{"compound": "Mn at the Σ11 (332)[1-10] symmetric tilt grain boundary in fcc Cu", "system": "substituting on the most open Cu site, one solute atom per 1.20 nm²", "method": "r²SCAN", "remark": "this method missed its lab check", "segregation energy from a substitutional site in bulk Cu (negative if bound) [eV]": -0.25}